First-principles data

At the harmonic transition-state theory on rev-vdW-DF2 level, SiN_ads → N_ads + Si_ads on Al3Sc(111), Al/Sc-terminated (remark: this method missed its lab check on barriers) shows a base-10 logarithm of the forward reaction rate constant in s⁻¹ at 200 °C of 3.6, a base-10 logarithm of the forward reaction rate constant in s⁻¹ at 300 °C of 5.2, a base-10 logarithm of the forward reaction rate constant in s⁻¹ at 400 °C of 6.3 and a log10 of the reverse rate constant in s⁻¹ at 300 °C, per site at unit coverages of 4.0.
At the harmonic transition-state theory on r2SCAN+rVV10//rev-vdW-DF2 level, the step NH3* + O* → NH2* + OH* on Mo(110) with a preadsorbed O coverage of 8.0 nm⁻² (1.12 nm² cell) (remark: the same calculation in rev-vdW-DF2 missed its lab check on clean surfaces' barriers) shows a log10 of the site-normalized forward rate constant in s⁻¹ at unit coverages, 200 °C of 2.8, a log10 of the site-normalized forward rate constant in s⁻¹ at unit coverages, 300 °C of 4.5, a log10 of the site-normalized forward rate constant in s⁻¹ at unit coverages, 400 °C of 5.7 and a log10 of the reverse rate constant in s⁻¹ at 300 °C, per site at unit coverages of 6.8.
At the harmonic transition-state theory on r2SCAN+rVV10//rev-vdW-DF2 level, scission of CHNH* into HCN* and H* on the (011) face of IrSi terminated by Si (axes b < a < c) (remark: the same calculation in rev-vdW-DF2 missed its lab check on barriers) shows a base-10 logarithm of the forward reaction rate constant in s⁻¹ at 200 °C of -3.4, a base-10 logarithm of the forward reaction rate constant in s⁻¹ at 300 °C of -0.5, a base-10 logarithm of the forward reaction rate constant in s⁻¹ at 400 °C of 1.6 and a log10 of the reverse rate constant in s⁻¹ at 300 °C, per site at unit coverages of 3.2.
According to harmonic transition-state theory on RPBE//rev-vdW-DF2, SiBrI3* → SiI3* + Br* on the Si-terminated C54-TiSi2(111) surface (remark: only an estimate, as no saddle converged; the reactant is unbound in this method, so this means little) has a base-10 logarithm of the forward reaction rate constant in s⁻¹ at 200 °C of 11.0, a base-10 logarithm of the forward reaction rate constant in s⁻¹ at 300 °C of 11.2 and a base-10 logarithm of the forward reaction rate constant in s⁻¹ at 400 °C of 11.4.